formula	symmetry	system	theory	result
As₂CNV₄	P-3m1	-	PBEsol+DMFT	largest paramagnetic-state d-shell local moment at long times 0.306 Bohr magnetons; maximum instantaneous local moment of a d shell 1.842 Bohr magnetons; quasiparticle mass enhancement 1.323
HfMoS₃Te	P3m1	at 2 GPa	PBEsol+DMFT	largest paramagnetic-state d-shell local moment at long times 0.032 Bohr magnetons; maximum instantaneous local moment of a d shell 1.744 Bohr magnetons; quasiparticle mass enhancement 1.021
C₄Sn₃Ti	P3m1	-	PBEsol+DMFT	largest paramagnetic-state d-shell local moment at long times 0.000 Bohr magnetons; maximum instantaneous local moment of a d shell 1.444 Bohr magnetons
Cd₂Fe₃Si	R-3m	-	PBEsol+DMFT	largest paramagnetic-state d-shell local moment at long times 1.899 Bohr magnetons; maximum instantaneous local moment of a d shell 2.335 Bohr magnetons; quasiparticle mass enhancement 5.175
AgNNi₃	Pm-3m	-3% biaxial strain in the (001) plane	PBEsol+DMFT	largest paramagnetic-state d-shell local moment at long times 0.281 Bohr magnetons; maximum instantaneous local moment of a d shell 1.054 Bohr magnetons; quasiparticle mass enhancement 1.744
CoMn	P-6m2	-	PBEsol+DMFT	largest paramagnetic-state d-shell local moment at long times 0.551 Bohr magnetons; maximum instantaneous local moment of a d shell 2.142 Bohr magnetons; quasiparticle mass enhancement 1.601
Al₂CoCu	Cmme	on the lattice of IrCuAl2	PBEsol+DMFT	largest paramagnetic-state d-shell local moment at long times 0.061 Bohr magnetons; maximum instantaneous local moment of a d shell 1.357 Bohr magnetons; quasiparticle mass enhancement 1.255
Pd₂PtTi	P4/mmm	-	PBEsol+DMFT	largest paramagnetic-state d-shell local moment at long times 0.124 Bohr magnetons; maximum instantaneous local moment of a d shell 1.581 Bohr magnetons; quasiparticle mass enhancement 1.167
ferroelectric LiNbO₃	R3c	+2% biaxial strain in the (0001) plane	PBEsol+DMFT	largest paramagnetic-state d-shell local moment at long times 0.000 Bohr magnetons; maximum instantaneous local moment of a d shell 1.359 Bohr magnetons
NiS₄W	P2/c	-	PBEsol+DMFT	largest paramagnetic-state d-shell local moment at long times 0.142 Bohr magnetons; maximum instantaneous local moment of a d shell 0.988 Bohr magnetons; quasiparticle mass enhancement 1.142
Al₄IrRh	C2/m	-	PBEsol+DMFT	largest paramagnetic-state d-shell local moment at long times 0.037 Bohr magnetons; maximum instantaneous local moment of a d shell 1.137 Bohr magnetons; quasiparticle mass enhancement 1.020
FeGeMn₂	P4/mmm	-	PBEsol+DMFT	largest paramagnetic-state d-shell local moment at long times 2.129 Bohr magnetons; maximum instantaneous local moment of a d shell 2.731 Bohr magnetons
AlCoRu	Cmcm	+1.6% biaxial strain in the (001) plane	PBEsol+DMFT	largest paramagnetic-state d-shell local moment at long times 1.258 Bohr magnetons; maximum instantaneous local moment of a d shell 1.764 Bohr magnetons; quasiparticle mass enhancement 2.881
CoHf₂N	Cmcm	-2.4% uniaxial strain along [010], other dimensions held	PBEsol+DMFT	largest paramagnetic-state d-shell local moment at long times 0.287 Bohr magnetons; maximum instantaneous local moment of a d shell 1.443 Bohr magnetons; quasiparticle mass enhancement 1.324
Br₂FeH₄O₂	C2/m	-	PBEsol+DMFT	largest paramagnetic-state d-shell local moment at long times 3.849 Bohr magnetons; maximum instantaneous local moment of a d shell 3.870 Bohr magnetons
Ta2MoN3	R32	+1% uniaxial strain along [0001]	PBEsol+DMFT	largest paramagnetic-state d-shell local moment at long times 0.130 Bohr magnetons; maximum instantaneous local moment of a d shell 1.660 Bohr magnetons; quasiparticle mass enhancement 1.058